Simulation summary

Ti2CN (P4/mmm), neutral C vacancy, C-rich / DFT-r2SCAN / E_f 0.8 eV
Ba2Zn4GaSi3 (P-4m2), neutral Zn monovacancy (V_Zn), 2g (0, 0.5, 0.63), zinc-rich growth / DFT-r2SCAN (remark: ends as Ga on Zn's site beside a vacancy of Ga) / E_f 0.4 eV